DFT results

r2SCAN+rVV10 run on As1 Ba1 Mg1 P1 Sr1 in Cmc2_1, (010) face, Ba termination above As finished: isotropic surface stress f (tensile positive) = 0.0 N/m
r²SCAN run on P2 Se1 Y3 in P-3m1, (0001) face, a half layer of Se termination above Y finished: outward shift δz of outer Se atoms with respect to mid-slab = -0.12 angstrom
r²SCAN run on Gd2 O11 Ti4 in C2/c, (100) face, O termination above Gd finished: calculated Eg(surface) = 3.29 eV
HSE run on Sc2O3 in Ia-3, W migration by the interstitial mechanism, bixbyite, charge +2, unpaired electrons: 2 finished: E_mig for 3D diffusion = 2.79 eV
r2SCAN+rVV10 run on Te6 Ti1 V2 in P-1 finished: calculated monolayer bandgap Eg = 0.00 eV
r2SCAN+rVV10 run on CsAuO in I4/mmm, neutral Cs vacancy, Cs-rich finished: defect formation energy = 3.51 eV
HSE run on 2H-MoS2 in P6_3/mmc, vacancy-niobium pair (V_S–Nb_Mo) finished: net spin moment at charge 0 = 1 μ_B, net spin moment at charge -1 = 0 μ_B, net spin moment at charge -2 = 1 μ_B
r²SCAN run on Co1 Ni2 in Immm, (013) face, Co1 Ni2 termination above Co1 Ni2 finished: isotropic surface stress f (tensile positive) = 2.1 N/m
r²SCAN run on B2 Ir3 La1 in P6/mmm, (10-10) face, LaIr termination above B finished: WF = 4.07 eV
HSE run on As2 Ba2 Mg1 in Cmc2_1, substitutional oxygen on the arsenic site, 4a (0, 0.17, 0.71) finished: (+/0) charge transition level above the VBM = 1.33 eV, (+/0) charge transition level below the CBM = 0.14 eV
r2SCAN with HSE06 band edges run on Al1 Cl4 Cu1 in P-42c, antisite aluminum on the copper sublattice (remark: further charges may be stable) finished: ZPL energy for electron capture by the +1 charge state = 2.78 eV, Franck–Condon shift for electron capture at charge +1 = 1.51 eV, average phonon energy ⟨ħω⟩ for electron trapping at a defect of charge +1 = 29 meV, lower-bound Huang-Rhys factor for capture of an electron by the defect with charge +1 = 52.0, classical energy barrier to non-radiative electron capture by the defect in charge state +1 = 0.26 eV, emission peak energy for radiative electron capture in charge state +1 = 1.26 eV
r2SCAN+rVV10 with HSE06 band edges run on S3 Sb2 in C2/m, interstitial hydrogen, in the growth limit that most favours this defect finished: formation energy ΔEf with the Fermi level at the center of the bandgap = 0.79 eV